First-principles data

monoclinic hafnium dioxide, vacancy–F complex (Va(O)–F(O)), on O bonded to 4 Hf at 2.20 Å on average and O bonded to 3 Hf at 2.08 Å on average, magnetization 0 μB per cell at charge -1 and 1 μB per cell at charge -2 by DFT-HSE06 (remark: a lower electronic state was found; from an extrapolated curve; such barriers missed their lab check, and real ones can be far lower) => Marcus electron-capture barrier, q = -1 0.13 eV
silicon (Si), substitutional In (In(Si)), spin state with total moment 1 μB for defect charge 0 and 0 μB for defect charge -1 by DFT-HSE06 (remark: the carrier changes its orbital on the way; depends on the cell's size; such barriers missed their lab check, and real ones can be far lower) => ΔEb for h⁺ capture (Marcus), initial charge state -1 0.04 eV
4H-SiC (P63mc), interstitial C, net spin 1 μB at charge +1 and 2 μB at charge 0 by DD-r2SCAN (remark: the spin is unsure; such barriers missed their lab check, and real ones can be far lower) => Marcus electron-capture barrier, q = +1 1.10 eV, ΔEb for h⁺ capture (Marcus), initial charge state 0 0.69 eV
alpha-quartz silicon dioxide, Sn–Mg complex (Sn(Si)–Mg(Si)), spin state with total moment 1 μB for defect charge +1 and 0 μB for defect charge 0 by DFT-HSE06 (remark: it has rearranged away from the named sites; the same atoms are lower as another defect; the carrier changes its orbital on the way; such barriers missed their lab check, and real ones can be far lower) => ΔEb for h⁺ capture (Marcus), initial charge state 0 0.00 eV